- silicon dangling bond with back bonds to two oxygen atoms and one silicon atom near the interface of SiO2 with Si0.75Ge0.25(110) strained to match the silicon lattice, 1.4 Å into the a-SiO2 from interface 1: HSE06 (remark: one site in one model; one charge is only metastable; this method missed its lab check) (0/-1) charge transition level above the VBM of Si0.75Ge0.25 1.23 eV, energy from the 0/-1 defect transition level up to the Si0.75Ge0.25 CBM -0.34 eV, (0/-1) charge transition level above the VBM of amorphous SiO2 5.04 eV, (0/-1) charge transition level below the CBM of amorphous SiO2 2.43 eV